DFT results

Q: What does r2SCAN give for Mg2Y6C [C2/m, No. 12]?
A: The formation energy is -0.2 eV per atom.

Task: estimate the r2SCAN result for laffittite (HgAgAsS3).
Answer: valence-band separation E_v1 − E_v2 0.11 eV

Task: estimate the r2SCAN result for Ga2RaO4 [P6_322, No. 182].
Answer: nearest-neighbour Ga–O distance 1.83 Å and nearest-neighbour Ra–O distance 2.94 Å

Q: What does r2SCAN+rVV10 give for KLuMgTe3 [Cmcm]?
A: The mean Bader basin volume V_Bader of K is 22.9 Å³, the mean Bader basin volume V_Bader of Lu is 16.1 Å³, the mean Bader basin volume V_Bader of Mg is 6.8 Å³ and the mean Bader basin volume V_Bader of Te is 50.7 Å³.

Task: estimate the r2SCAN+U result for Sr2GaMoO6 [P21/c].
Answer: nearest-neighbour Mo–O distance 1.91 Å, nearest-neighbour Ga–O distance 1.94 Å and nearest-neighbour Sr–O distance 2.56 Å

Task: estimate the r2SCAN+rVV10 result for Sn2PuNaCl8 [P-1, No. 2].
Answer: Pu local moment 4.71 Bohr magnetons

Q: What does r2SCAN give for In2AuNa [Cmcm, No. 63]?
A: The g(E_F) is 0.31 per eV per atom.

Task: estimate the r2SCAN result for Ag3CaSr [Cmcm, No. 63].
Answer: Fermi-level DOS projected onto Sr 4d orbitals (per eV per Sr atom) 0.53, Fermi-level DOS projected onto Ca 3d orbitals (per eV per Ca atom) 0.48 and Fermi-level DOS projected onto Ag 4d orbitals (per eV per Ag atom) 0.028